DFT results

CoCu4Sn7 (space group Cmm2) was studied in MACE-MPA-0 (machine-learned potential), where its frequency of the lowest Γ-point optical mode (negative values denote imaginary frequencies) equals 34.45 cm-1.

Within r2SCAN meta-GGA, Cs2HfF4I2 (space group I4/mmm) is found to have a frequency of the lowest Γ-point optical mode (negative values denote imaginary frequencies) of -41.20 cm-1.